Simulation summary

α-germanium monosulfide by rVV10 (remark: without LO-TO splitting) → maximum zone-center phonon frequency (no LO-TO splitting) 308 cm⁻¹
LiHfPdAl (F-43m) by MS2 → V/N 15 A^3/atom
L1₂-ordered Pt3Ag, under uniaxial strain of +1.6% in the [001] direction, other dimensions fixed by EAM (force field) → strain energy 3.634 meV/atom, uniaxial tensile stress (negative in compression) 4.673 GPa
orthorhombic VNiIrPt (#47) by r²SCAN (remark: doubtful; without LO-TO splitting) → maximum zone-center phonon frequency (no LO-TO splitting) 244 cm⁻¹
Rb2LiScF6 (Fm-3m) by HSE → V/N 15 A^3/atom
orthorhombic Li2GeSSe2 (#36) by PET-OMat-S (machine-learned potential) (remark: without LO-TO splitting) → maximum zone-center phonon frequency (no LO-TO splitting) 339 cm⁻¹
alpha-OsP4 (P21/c) by PET-OMAD-S (machine-learned potential) → arithmetic mean of the Voigt and Reuss shear moduli 101.2 GPa, Hill-averaged Young's modulus 251.2 GPa, ν (Hill average) 0.241, polycrystalline longitudinal sound velocity 6.590 km/s, polycrystalline transverse sound velocity 3.849 km/s, Debye temperature derived from elastic moduli 512.2 K
InAlP2 (I-42d), -1.5% biaxial strain in the (001) plane by rVV10 → V/N 23 A^3/atom